First-principles data

## amorphous HfO2 surface bearing 6.7 OH groups per nm², reaction C4H11O3Si* + H* → C4H10 + H2O3Si* at a full inhibitor layer of butyltrihydroxysilane (bound by Si(nBu)(OH)3 + OH* → SiC4H11O3* + H2O; 4.2 per nm²), cell footprint 1.19 nm²
transition-state theory on optB88-vdW//r²SCAN+rVV10 results
remark: r2SCAN+rVV10 missed its lab check on layers' densities and losses; a higher saddle may lie on the way; one patch of a glass that a learned potential made; other bonds change too; with estimated vibrations
log10 of the first-order rate constant of the forward reaction in s⁻¹ at 250 °C: -12.3